Formula, Case, Theory, Remark, Result
P21/c monoclinic phase of ZrO2 with Y dopants on 3.12% of cation sites and Ta co-dopants on 3.12%, "stress-free, one quasi-random Zr30YTaO64 cell", GGA-PBEsol, -, "mean static relative permittivity at constant strain 20.8; smallest principal static relative permittivity, strain-clamped 16.9; middle eigenvalue of the static dielectric tensor at fixed strain 21.7; largest principal static dielectric constant at fixed strain 23.7"
amorphous SiO2 with 4.1 OH per nm², "reaction O-[C4H12NSi]* + HfI4 → O-HfI3* + [C4H12NSi]I at a full inhibitor layer of bis(dimethylamino)dimethylsilane (bound by SiMe2(NMe2)2 + H* → SiC4H12N* + C2H7N; 2.1 per nm²), less one molecule per cell,, 1.45 nm² cell", ωB97M-V//r2SCAN+rVV10, not checked against measurements; one patch of a glass that a learned potential made; the reference layer relaxed to a lower form; the slab has a lower form, "transition-state energy relative to the separated reactants 0.54 eV; activation barrier from the adsorbed state 1.75 eV; adsorbed-product state energy with respect to the isolated reactants -0.44 eV; reaction energy including product desorption, relative to the separated reactants 0.29 eV"